DFT-r2SCAN predicts that Ag5In intermetallic in P2/m (remark: doubtful: the k-mesh, or the interpolation on it, may be too coarse) has an a-axis lattice constant of 4.166 Å, a b-axis lattice constant of 4.145 Å, a lattice parameter c of 6.597 Å and a mean distance to the closest neighbouring atom of 2.913 Å.

r2SCAN0 gives Ge3Si in Pmma (-3% biaxial strain in the (010) plane) (remark: doubtful) a calculated lowest direct band-gap energy E_dir of 1.400 eV.